r²SCAN+rVV10 run on polar orthorhombic (Pca21) ZrO2 with Ge on 3.12% of the cation sites and Sn on 3.12% of the cation sites, stress-free, one quasi-random Zr30GeSnO64 cell finished: mean Bader charge of Ge = 2.51 e, mean Bader charge of Zr = 2.69 e, mean Bader charge of Sn = 2.59 e, mean Bader charge of O = -1.34 e